Computed values

Within r²SCAN on r²SCAN+rVV10 geometries, a surface N atom (bonded to H and 3 Ga; level with the adsorbate-free surface's top heavy atom) beside the adsorbed product of the step H2 → H* + H* (H2 dissociates at a bond to H) on clean GaN(10-10) (surface concentration Γ = 1.01 nm⁻²) (remark: the product may have lower forms) is found to have a ground-state partial charge on N from Bader analysis of -1.49 e and a Bader charge of N with the core hole (hole charge included) of -1.31 e.
Within r2SCAN, cleavage fracture on a (111) plane decorated with Sb_Si substitutional defects in CoSi₂ in Fm-3m, cubic (fluorite-type structure, 2.05 Sb per nm² (1 per 4 primitive surface cells), charge-neutral cell, cleaved between atomic planes 1.53 Å apart, Si-terminated on both sides) (remark: not checked against measurements) is found to have a change in relaxed work of separation per Sb atom (bulk-to-surface segregation energy, negative if embrittling) of -2.34 eV, a change in relaxed work of separation ΔW_sep/W_sep,0 relative to the pure crystal of -22.8 % and a relaxed work of separation W_sep (both surfaces combined) of 2.59 J/m^2.
the reaction MoCl4* + SiI3* → MoCl3* + SiClI3* on Si-terminated hexagonal MoSi2(10-11) was studied in RPBE//rev-vdW-DF2 (remark: this method puts whole depositions too far uphill; the surface itself rearranges; an adsorbate has partly split), where its reaction energy at infinite separation of the adsorbed species equals -0.23 eV.
An O atom (bonded to 4 In; 3.85 Å from the defect) at interstitial H (charge +1; as a hydroxyl; nearest metals In at 2.5 Å, In at 2.6 Å, In at 2.7 Å, In at 2.8 Å and In at 3.0 Å) in amorphous form of In₂O₃ was studied in r2SCAN (remark: such values missed their lab check; a learned potential made the glass; the sign means little, as η is near 1), where its nuclear quadrupole coupling constant C_Q of ¹⁷O equals -1.58 MHz and its asymmetry ηQ of the quadrupole coupling tensor equals 0.98.